First-principles data

theta-aluminium oxide, N atom occupying an O lattice site complexed with an Al monovacancy, charge +1, spin 1/2, on the Al site with 4 O at a mean 1.77 Å and the O site with 3 Al at a mean 1.83 Å, about C1 symmetry, nucleus: O with 1 N at 1.20 Å and 2 Al at 2.00 to 2.07 Å, 1.2 Å from the atom with the most spin by hybrid DFT (HSE06) -> ¹⁷O Fermi contact term -8.37 MHz, anisotropic ¹⁷O hyperfine coupling constant b (A∥ = a + 2b) -32.9 MHz, atomic spin population (Voronoi partitioning) 0.165 electrons, s contribution to the site's PAW-sphere spin magnetisation 0.001 electrons, net p-electron spin within the atom's projector augmented-wave sphere 0.115 electrons
HfO2 (hafnium dioxide) (Pca21), Ta atom occupying a Hf lattice site, charge 0, spin 1/2, about C1 symmetry, nucleus: O with 2 Hf at 2.04 to 2.15 Å and 1 Ta at 2.10 Å, 2.1 Å from the atom with the most spin by DD-PBE0 on HSE06 geometries (remark: the electron may be partly the host's own) -> ¹⁷O Fermi contact term 3.33 MHz, anisotropic ¹⁷O hyperfine coupling constant b (A∥ = a + 2b) -2.14 MHz, ¹⁷O NQCC 2.25 MHz, atomic spin population (Voronoi partitioning) 0.025 electrons
monoclinic ZrO2 (P21/c), Ni on Zr's site, charge -2, spin 1, about C1 symmetry, nucleus: O with 2 Zr at 2.01 to 2.09 Å and 1 Ni at 2.11 Å, 2.11 Å from the atom with the most spin by hybrid DFT (HSE06) -> ¹⁷O Fermi contact term -19.6 MHz, anisotropic ¹⁷O hyperfine coupling constant b (A∥ = a + 2b) -3.50 MHz, ¹⁷O NQCC -1.76 MHz, η 0.29, atomic spin population (Voronoi partitioning) 0.033 electrons, s contribution to the site's PAW-sphere spin magnetisation 0.005 electrons
HfZrO4 (hafnium zirconate) (Pc), Au atom occupying a Hf lattice site, polar orthorhombic phase, Hf and Zr in alternate (001) planes, charge -2, spin 1/2, about C1 symmetry, nucleus: O with 2 Zr at 2.13 to 2.19 Å, 1 Hf at 2.20 Å and 1 Au at 2.22 Å, 2.22 Å from the atom with the most spin by DD-PBE0 on HSE06 geometries -> ¹⁷O Fermi contact term -61.2 MHz, anisotropic ¹⁷O hyperfine coupling constant b (A∥ = a + 2b) -14.5 MHz, ¹⁷O NQCC -2.08 MHz, atomic spin population (Voronoi partitioning) 0.089 electrons
α-quartz germanium oxide, Al atom occupying a Ge lattice site complexed with a N atom occupying an O lattice site, charge 0, spin 1, about C1 symmetry, nucleus: O with 2 Ge at 1.73 to 1.74 Å, 2.68 Å from the atom with the most spin by PBEsol on HSE06 geometries -> ¹⁷O Fermi contact term -8.21 MHz, anisotropic ¹⁷O hyperfine coupling constant b (A∥ = a + 2b) -2.92 MHz, ¹⁷O NQCC -7.13 MHz, atomic spin population (Voronoi partitioning) 0.039 electrons